Simulation summary

(001)-oriented ErTiGe surface (No. 129), film thickness 7.6 Å; optPBE-vdW; magnetic moment 0.69 μB per atom